Calculated properties

monoclinic PbCd<sub>2</sub>ZnSe<sub>4</sub> [No. 8], Li dopant on a Zn site (Li<sub>Zn</sub>), 1-in-4 replacement | HISS (remark: doubtful: the run may have ended in a false, metastable or unconverged electronic or spin state) | calculated energy separation between the highest filled and lowest empty states: 0.000 eV | total spin magnetic moment of the cell: 0.000 μ_B | highest spin magnetic moment among all atomic sites: 0.090 μ_B